According to RPBE-D3//r2SCAN+rVV10, Mo(NtBu)2(NMe2)2 adsorbed on Si(100)-(2×1), with one Cl on each dimer atom (coverage 0.42 per nm², intact) (remark: not checked against measurements; the gap nearly closes, so it's sensitive to the cell and method) has an adsorption energy, negative when adsorption is favourable of -0.54 eV.

At the CCSD(T)-corrected RPA+rSE//r2SCAN+rVV10 level, AlMe2Cl adsorbed on bare α-quartz SiO2(0001), closed by siloxane bridges (coverage 0.70 per nm², intact) (remark: not checked against measurements; counts from the monomer, though the vapour can be largely dimers) shows an adsorption energy, negative when adsorption is favourable of -0.52 eV.

At the r2SCAN+rVV10 level, BuSH adsorbed on amorphous HfO2 with 6.7 OH per nm² (coverage 0.84 per nm², intact) (remark: not checked against measurements; one small patch, and a learned potential made the glass) shows an adsorption energy, negative when adsorption is favourable of -1.09 eV.

At the RPBE-D3//r2SCAN+rVV10 level, Ti(OiPr)4 adsorbed on bare α-Al2O3(0001) (coverage 0.73 per nm², intact) (remark: not checked against measurements) shows an adsorption energy, negative when adsorption is favourable of -4.64 eV.

At the RPBE-D3//r2SCAN+rVV10 level, Ta(NtBu)(NEt2)3 adsorbed on bare monoclinic ZrO2(-111) (coverage 0.56 per nm², intact) (remark: not checked against measurements; at best metastable, as a reacted form is lower in r2SCAN+rVV10) shows an adsorption energy, negative when adsorption is favourable of -2.29 eV.